First-principles data

Task: estimate the SevenNet-0 (machine-learned potential) result for tetragonal Nd2ZnO4 in I4/mmm, #139.
Answer: average volume per atom 13.6 Å³ per atom

Q: What does GFN1-xTB (tight binding) give for Ga2AlP3 in P3m1 (+2.4% uniaxial strain along [1-100])?
A: The average volume per atom is 22.4 Å³ per atom.